MACE-MPA-0+D3(BJ) (machine-learned potential) gives Ba3In4O9 [R3] (remark: without LO-TO splitting) a highest-frequency Γ mode without LO–TO splitting of 626 cm^-1.